Calculated properties

Calculations on a sheet of CaMgSbI (two layers, parallel, I over Ca) with HSEsol yield an E_vac − E_CBM of 3.57 eV.

With rVV10, we obtain for a two-dimensional crystal of SrH₂S₂ (2L, θ = 180°, H atop S) an E_vac − E_CBM of 1.78 eV.

Calculations on a two-dimensional crystal of Po₂Bi₂S (parallel bilayer, Po-on-Bi stacking) with r2SCAN+D3(BJ) yield an E_vac − E_CBM of 4.31 eV.

With DFT-r2SCAN, we obtain for a two-dimensional crystal of ordered GaTe₀.₅Se₀.₅ (2L, θ = 180°, Se atop Te) (remark: doubtful) an E_vac − E_CBM of 3.63 eV.

Calculations on a two-dimensional crystal of PbAt₂ (parallel bilayer, At-on-Pb stacking) with rev-vdW-DF2 yield an E_vac − E_CBM of 4.13 eV.